First-principles data

Formula  Symmetry  Case  Theory  on-site IFC of Co (isotropic) [eV/Å²]
zinc-blende GaAs  F-43m  interstitial Co, charge +1, 2 unpaired electrons  hybrid DFT (HSE06)  3.2